the reaction Ti(CH3CH(CH3)O)* → Ti(CH3C(CH3)O)* + H* on Si/Ti-terminated C54-TiSi2(131) (axes a < b < c)
functional: rev-vdW-DF2
remark: this method missed its lab check
E_TS − E_IS, with the adsorbed reactant as initial state: 0.97 eV